Calculated properties

Bi1 La1 O1 Te2 (Cmme, orthorhombic) by PBE+D4 → calculated largest E$_g$ near the Fermi energy 0.558 eV, calculated gap between the highest occupied and lowest unoccupied levels 0.558 eV
Al4 Ni1 Zn1 (I422, tetragonal) by GGA-PBEsol → unit-cell edge length a 6.044 Å, length of lattice vector c 4.786 Å, ρ$_{calc}$ 4.407 g/cm3, mean nearest-neighbor separation 2.513 Å, minimum nearest-neighbour distance 2.393 Å
low cristobalite (silica), (001) surface plane, 7.1 Å slab by SCAN (remark: doubtful: it includes the strain energy of another functional's geometry) → E$_{surf}$ 2.18 J m-2 [observed: SiO2 (amorphous): mean surface energy = 0.259 J/m² (296 K, surface in air, HF solution calorimetry)]
sellaite (magnesium fluoride) by GGA-PBEsol → formation enthalpy -3.53 eV atom⁻¹ [observed: formation enthalpy = -1124.2 kJ/mol (sellaite, 298 K)]
NbCl4 (C2/m) by MACE-MPA-0+D3(BJ) (machine-learned potential) → formation enthalpy -1.47 eV atom⁻¹ [observed: formation enthalpy = -694.5 kJ/mol (298 K)]
C1 Ge1 Si2 (P$\bar{4}$m2, tetragonal), neutral Si-on-Ge antisite defect, 32-atom cell, chemical potentials of the pure elements by DFT-LDA → defect formation enthalpy ΔH$_f$ -0.19 eV
Se1 Te1 W1 (P6$_3$mc, hexagonal), two-dimensional crystal, layer number N = 1 by GGA-PBE (remark: doubtful) → electron affinity 3.76 eV
potassium iodide, (001)-oriented film, thickness of about 10 Å, with substitution of the outermost K by Cs by r²SCAN+D4 → electron affinity 0.56 eV
zinc tungstate (C2/c, monoclinic), two-dimensional crystal, layer number N = 1 by rVV10 → VBM depth below vacuum 7.73 eV
(11$\bar{2}$0)-oriented Pb4 S2 Se3 Sn1 surface (R$\bar{3}$m, rhombohedral), 4.3 Å slab by GGA-PBE → calculated band gap 1.43 eV
Ge1 Pb1 Si14 (P$\bar{4}$2m, tetragonal), neutral Si self-interstitial, periodic cell with 32 atoms by r²SCAN → calculated largest E$_g$ near the Fermi energy 0.220 eV, calculated gap between the highest occupied and lowest unoccupied levels 0.220 eV
Cd3 S2 Se1 (P$\bar{3}$m1, trigonal), Bi substitutional on S, 25% Bi-doped by r²SCAN → unit-cell edge length a 3.921 Å, length of lattice vector c 10.18 Å, average of the 6 shortest interatomic distances from the doping site 3.151 Å, relative change in volume per atom 6.791 %
MgZnSe2 (P3m1), neutral Mg vacancy (site 3 of 3), 36-atom cell, from the pure elements by GGA-PBE → defect formation enthalpy ΔH$_f$ 4.88 eV
WS2, P substituting for S in a sheet, 1 in 24 by RPBE (remark: doubtful) → total magnetic moment per cell 0.144 μ_B, highest spin magnetic moment among all atomic sites 0.012 μ_B
Nb1 Si6 Ta2 (C222, orthorhombic) by GGA-PBE → Debye temperature from elastic constants 569.7 K
(110)-oriented molybdenum tetraboride surface (Immm, orthorhombic), 10.1 Å slab by r²SCAN → average DOS within approximately ±0.2 eV of the Fermi level 0.234 states/eV per atom
Bi3 Sb1 Te6 (Pm, monoclinic) by PBE+D3(BJ) → V/N 33.2 A^3/atom
(11$\bar{2}$0)-oriented Li1 S2 Sc1 surface (P$\bar{6}$m2, hexagonal), 4.3 Å slab by GGA-PBE → VBM depth below vacuum 5.54 eV
LiCuAg6O4 (I222) by GGA-PBE → V/N 14.8 A^3/atom
C1 Hf1 N1 Zr1 (P4/mmm, tetragonal) by GGA-PBE (remark: without LO-TO splitting) → highest Γ-point phonon frequency 532 1/cm
Cd6 S1 Se5 (P3m1, trigonal) by GGA-PBEsol → unit-cell edge length a 4.277 Å, length of lattice vector c 20.95 Å
(11$\bar{2}$0)-oriented ordered Sc$_{0.5}$In$_{0.5}$N surface (P3m1, trigonal), 7.1 Å slab by r²SCAN+D3(BJ)-ATM → VBM depth below vacuum 4.69 eV
Ge2 Hf1 Si4 Ta2, (001)-oriented film, ~13 Å thick, indexed on the ordered crystal's axes by GGA-PBEsol → unit-cell edge length a 4.871 Å, unit-cell edge length b 8.412 Å, mean nearest-neighbor separation 2.610 Å, thickness between the outermost atoms 11.42 Å
Sr2TiSnO6 (Fm-3m) by r²SCAN0 → calculated band gap 5.80 eV